First-principles data

Calculations on a two-dimensional (2D) nanosheet of NbNiTe₅ (space group Cmcm) (1 layer) with r2SCAN+D3(BJ) yield a cleavage energy Ecl of 0.4 J/m².
With DFT-PBEsol, we obtain for the (010) face of Ti₃MoC₄ (space group C2/m) (6.1 Å film) an electron work function of 4.1 eV.
With DFT-HSE06, we obtain for Sn on the In site in MgAuIn (space group F4̄3m) (1 in 16) (remark: doubtful) a DOS near EF (about ±0.4 eV) of 0.390 states/eV per atom.
Calculations on Ga4P2SbAs (space group Pm) with MACE-MPA-0 (machine-learned potential) yield a bulk modulus of 68 GPa.
Calculations on Sn substituting for V in Ta2VO6 (space group P42/mnm) (1 in 4) with DFT (LDA) (remark: not the ground state; doubtful: it includes the strain energy of another functional's geometry) yield a substitution energy of 3.0 eV.
With r2SCAN+SOC, we obtain for Ti₃Rh₆Sn₂Ge (space group Immm) a DOS near EF (about ±0.4 eV) of 0.489 states/eV per atom and an alloy formation enthalpy from the I4/mmm parent compounds TiRh₂Sn and TiRh₂Ge of 1.997 meV per atom.
Calculations on Na on the Nb site in NbIr (space group P4/mmm) (1 in 16) with r2SCAN+SOC yield a DOS near EF (about ±0.4 eV) of 0.845 states/eV per atom.
Calculations on the (100) face of Mg₂La₂Sb₂N (space group I4/mmm) (9.1 Å film) with PET-OMAD-S (machine-learned potential) yield a surface energy γ of 0.7 J/m².
Calculations on Mg on the Al site in Sc₂InAlN₄ (space group Cmmm) (1 in 6) with DFT-HSE06 yield a substitution energy of 2.0 eV.
Calculations on the (010) surface of Hf3Rh2CuGaAl2 (space group Amm2) (12.4 Å film) with DFT-r2SCAN yield an average nearest-neighbor distance of 2.607 Å, a slab thickness d between the centres of the outermost atoms of 10.76 Å and a minimum distance between any two atoms of 2.501 Å.
With rVV10, we obtain for the (100) face of Np₂Ni₂In (space group P4/mbm) (10.5 Å film) (remark: not the ground state) a magnetization M of 1.5 Bohr magnetons per atom.
Calculations on the (110) face of Ba₃LaAg₄ (space group P4/mmm) (5.6 Å film) with DFT-r2SCAN yield a surface energy γ of 0.5 J/m².
Calculations on a (001) film of Nb3WMo2 (about 14 Å thick ({110} on the underlying cubic axes), with Co for the outermost Mo) with DFT-PBEsol yield an average nearest-neighbor distance of 2.663 Å, a thickness d from the bottommost to the topmost atom of 11.09 Å and a separation between a replacement atom and the closest atom in the rest of the thin film of 2.519 Å.
Calculations on Ag substituting for W in WP2 (space group Cmc21) (8.33% Ag) with DFT (LDA) (remark: doubtful: the average over energy may be far from the value at the Fermi level itself, and can even change the other way) yield a DOS near EF (about ±0.4 eV) of 0.239 states/eV per atom.
With DFT-r2SCAN, we obtain for a neutral vacant S site (site 2 of 4) in ScBiS₂ (space group P1) (32-atom cell, from the pure elements) (remark: doubtful: a reported test of magnetic order or of stability may not show what is said of it) a defect formation energy of 2.4 eV.
Calculations on a neutral vacant Ga site in V₆RhGa (space group Pm3̄) (32-atom cell) with DFT-PBEsol yield a DOS near EF (about ±0.4 eV) of 1.127 states/eV per atom.
With DFT-r2SCAN, we obtain for the (11-20) surface of Nb2CN (space group P-6m2) (6.0 Å film) an electron work function of 3.9 eV.
Calculations on SnSSe (space group C2) with DFT-PBEsol yield a unit-cell edge length a of 11.82 Å, a lattice constant b of 5.891 Å and a lattice constant c of 5.719 Å.
Calculations on a neutral C interstitial in RhPd2In4 (space group I4/mmm) (28-atom cell) with DFT-PBEsol yield a DOS near EF (about ±0.4 eV) of 0.444 states/eV per atom.
Calculations on a two-dimensional (2D) nanosheet of NpOI (space group P4/nmm) (1 layer) with r2SCAN+D3(BJ) yield a cleavage energy Ecl of 0.3 J/m².
Calculations on the (101̄0) face of thorium nitride fluoride (space group R3̄m) (5.7 Å film) with r2SCAN+SOC yield an ionisation energy of 3.8 eV.
With vdW-DF2, we obtain for a neutral Cs vacancy in Cs2ZrO3 (space group Cmcm) (36-atom cell) a net magnetic moment of the simulation cell (spin only) of 0.997 Bohr magnetons and a maximum local spin moment of 0.062 Bohr magnetons.
With PET-OMat-S (machine-learned potential), we obtain for B on the C site (next to 3 Mn and 3 Ti) in MnTi₃C₂As₂ (space group P3m1) (1 in 8) a substitution energy of 0.0 eV.
With SG4, we obtain for IrAg₂CuAl₄ (space group P3m1) a DOS near EF (about ±0.4 eV) of 0.247 states/eV per atom.
Calculations on a neutral vacant Mg site (site 3 of 3) in Mg₅HfAu₆ (space group P1̄) (24-atom cell) with r2SCAN+rVV10 yield a DOS near EF (about ±0.4 eV) of 0.368 states/eV per atom.
With DFT-r2SCAN, we obtain for the (112̄0) face of CaCuSb (space group P6₃/mmc) (4.4 Å film) an average nearest-neighbor distance of 2.641 Å, a slab thickness d between the centres of the outermost atoms of 2.519 Å and a minimum distance between any two atoms of 2.521 Å.
Calculations on Nb₄Mo₂Si₃Ge (space group Amm2) with DFT-HSE06 yield a computed VBM–CBM gap of 0.0 eV.
With DFT-PBEsol, we obtain for Sc₄CoZnGa₂ (space group R3̄m) a DOS near EF (about ±0.4 eV) of 0.566 states/eV per atom, a spin polarization P close to the Fermi level of 4.28 % and a maximum local spin moment of 0.931 Bohr magnetons.
With DFT-PBEsol, we obtain for Pt₄PdNi₅ (space group P4/mmm) a magnetization M of 0.5 Bohr magnetons per atom.
Calculations on the (110) face of IrRh₃ (space group Pmmm) (8.8 Å film) with SevenNet-0 (machine-learned potential) yield a surface energy γ of 1.7 J/m².
Calculations on Ca₃Cu₄ (space group R3̄) with DFT-HSE06 yield a DOS near EF (about ±0.4 eV) of 0.381 states/eV per atom.
With PBEsol+D3, we obtain for Cu substituting for Sn in 4H-SnS2 (space group P63mc) (1 in 8) (remark: doubtful: it includes the strain energy of another functional's geometry) a substitution energy of 2.7 eV.